First-principles data

Crystal; Case; Theory; Remark; Activation energy for reaction out of the adsorbed state from the Arrhenius equation at 250 °C [eV]; log10(A / s⁻¹) for the reaction from the adsorbed state at 250 °C; Decadic logarithm of the rate coefficient in s⁻¹ for reaction out of the adsorbed state at 250 °C; log10 of the backward rate constant (s⁻¹) at 250 °C; Arrhenius activation energy for product desorption into the gas phase at 250 °C [eV]; log10(ν_des / s⁻¹) of the gaseous product at 250 °C
non-crystalline SiO2 with 4.1 surface OH groups per square nanometer; "reaction C2H3O2* + H2 → AcOH + H* at a full inhibitor layer of acetic acid (bound by AcOH + OH* → C2H3O2* + H2O; 3.4 per nm²), 1.45 nm² slab cell, gas phase at 10 Pa"; transition-state theory on r²SCAN+rVV10; "this method missed its lab check on layers' densities and losses; one patch of a glass that a learned potential made; the slab has a lower form"; 1.68; 10.0; -6.2; 3.6; 0.38; 16.2